DFT results

## Ti3Rh intermetallic (Fm-3m, #225)
HSEsol results
remark: not the ground state
bulk modulus K: 165 GPa

## CrGe2 (I4/mmm)
SevenNet-0 (machine-learned potential) results
bulk modulus K: 84 GPa

## Cs2Ba2BiSb (cesium barium bismuth antimonide) (P-4m2, #115)
PBEsol results
bulk modulus K: 17 GPa

## Co3Pt6CuNi2 intermetallic (C2/m, #12)
PBEsol results
bulk modulus K: 249 GPa

## AsIn3P2 (P-4m2, #115)
PBEsol results
bulk modulus K: 63 GPa

## KSbSe2 (C2/c, #15)
PET-MAD-S 1.6 (machine-learned potential) results
bulk modulus K: 15 GPa

## Sn2SiGe4C (Cm)
PET-MAD-S 1.6 (machine-learned potential) results
bulk modulus K: 76 GPa

## PdAu3N (Pm-3m)
HSE06 results
bulk modulus K: 150 GPa

## Se2Te2TiZr (P2/m, #10)
HSE06+D3(BJ) results
bulk modulus K: 38 GPa

## K2ThSnS4 (potassium thorium tin sulfide) (P2/m, #10)
PBEsol results
bulk modulus K: 40 GPa

## Ta2W3Ru2 (R-3m)
PBEsol results
bulk modulus K: 289 GPa

## Ba2Ga4Se3Te5 (Pm, #6)
PBEsol results
bulk modulus K: 26 GPa